## rhombohedral Al4Cr10O21 in #146
DFT-HSE06 results
remark: the magnetic order is undecided
largest atomic moment: 2.41 μB
magnetisation: 0.00 T
lead of parallel spins over the best other order: -58 meV per magnetic atom

## hexagonal RuIr2Zn9 in #194, (20-21) surface
DFT-r2SCAN results
work function: 4.49 eV

## trigonal Zr3PbB5 in #164, (0001) surface
DFT-r2SCAN results
work function: 4.57 eV

## KLaTa2O7 in P4122, (110) surface
DFT-PBEsol results
surface energy: 0.96 J/m²

## NbSi in Cmcm
DFT-r2SCAN results
shear modulus: 107 GPa
Young's modulus: 272 GPa

## tetragonal Ba2LuHO3 in #129
r2SCAN+rVV10 results
net magnetic moment: 0.00 μB per atom

## orthorhombic Ba3Sr2(BO3)3Br in #20
r2SCAN+rVV10 results
density: 4.80 g/cm³
cohesive energy: 6.22 eV/atom

## tetragonal Al18AsN17 in #122
DFT-r2SCAN results
formation energy: -1.46 eV per atom